Simulation summary

Calculations on MoLaO4 (space group C2/c) with r2SCANh yield a largest atomic moment of 0.45 μB, a magnetisation of 0.00 T and a lead of parallel spins over the best other order of -4 meV per magnetic atom.